| Crystal | Symmetry | Case | Functional | Result |
|---|---|---|---|---|
| LiNi₂P₂ | I4/mmm, no. 139 | - | r2SCAN meta-GGA | mean Bader charge (Li) 0.89 e; mean Bader charge (Ni) 0.08 e; mean Bader charge (P) -0.52 e |
| HfTa5Nb4 | P4/mmm | - | r2SCAN meta-GGA | nearest neighbours (Ta–Nb) 2.81 Å; nearest neighbours (Hf–Ta) 3.01 Å |
| C₁₆H₁₀F₆N₂O₂Pd | P1̄, no. 2 | - | r2SCAN+rVV10 | mean Bader basin volume (N) 12.1 Å³; mean Bader basin volume (H) 6.2 Å³; mean Bader basin volume (Pd) 16.9 Å³; mean Bader basin volume (C) 9.2 Å³; mean Bader basin volume (O) 13.6 Å³; mean Bader basin volume (F) 15.4 Å³ |
| LaYIrZn | F4̄3m, no. 216 | - | r2SCAN meta-GGA | nearest neighbours (La–Ir) 3.09 Å; nearest neighbours (Y–Ir) 3.09 Å; nearest neighbours (Y–Zn) 3.09 Å |
| Sr₂Zn₃Al₅ | Ibam, no. 72 | - | r2SCAN meta-GGA | colour CIELAB (L*) 79; colour CIELAB (a*) 3; colour CIELAB (b*) -1; colour CIELAB (C*) 3 |
| Ce₂Zn₅Sn | Cmcm, no. 63 | - | r2SCAN meta-GGA | interband ε2 (3 eV) 16; interband ε2 (5 eV) 8.4 |
| Sc₆P₃SeS₂ | C2/m, no. 12 | - | r2SCAN meta-GGA | elastic constant (C11) 215 GPa; elastic constant (C12) 37.6 GPa; elastic constant (C13) 41.8 GPa; elastic constant (C22) 189 GPa; elastic constant (C23) 72.9 GPa; elastic constant (C33) 181 GPa |
| Ti₂Ta₄Ge₃C₃ | C2/c, no. 15 | - | r2SCAN meta-GGA | nearest neighbours (Ti–C) 2.15 Å; nearest neighbours (Ta–C) 2.17 Å; nearest neighbours (Ti–Ge) 2.68 Å |
| Hf₂Fe₃Ir | R3̄m, no. 166 | 193Ir Mössbauer spectrum | r2SCAN meta-GGA | isomer shift against Ir metal (Ir) 1.63 mm/s |
| Au₈In₂Sn | Immm, no. 71 | - | r2SCAN meta-GGA | permittivity at 633 nm (ε1) -17; permittivity at 633 nm (ε2) 17 |
| Ca₂NbVO₆ | P1̄, no. 2 | - | r2SCAN+U | formation energy -3.1 eV/atom |
| GeOSe | P2₁/c, no. 14 | - | HSE06 hybrid DFT | computed least direct gap 2.99 eV; computed band gap with spin-orbit coupling 2.97 eV |
| YPt₄In | F4̄3m, no. 216 | - | r2SCAN meta-GGA | formation energy -0.9 eV/atom |
| Cu₂Mg₇O₉ | P1̄, no. 2 | - | r2SCAN meta-GGA | mean spins with what they induce (Cu) 0.89 μB |
| Ti₂IrGa₃ | P6₃/mmc, no. 194 | - | r2SCAN meta-GGA | electrons per atom (filled shells, Ga 4p) 2.3; band centre from the Fermi level (filled shells, Ga 4p) -3.72 eV |
| K₃CeSb₂Te₆ | C2/m, no. 12 | - | r2SCAN+rVV10 | distance to the next valence band of its spin 0.69 eV; distance to the valence top of the other spin 0.69 eV |